First-principles data

According to r²SCAN, N substituting for O (site 1 of 7) in Y3TaO7 (P-1) (1 in 28) has a M_tot per cell of 1 μB and a maximum local spin moment of 0.692 μB.